Simulation summary

Sb2SSeI2, sheet, +1.5% biaxial strain in its plane by PBE+D3(BJ) (remark: doubtful) → hole effective mass (harmonic mean over directions) 2.674 m_0
Y2ScAlO6 (space group No. 87), at 4 GPa by PBEsol (remark: doubtful) → hole effective mass (harmonic mean over directions) 1.046 m_0
S (space group No. 152) by r2SCAN (remark: doubtful: it relaxed to a cell whose proportions differ from the given one's by over 8%) → hole effective mass (harmonic mean over directions) 1.049 m_0
Ge4SSe3 (space group No. 9) by PBE → hole effective mass (harmonic mean over directions) 0.692 m_0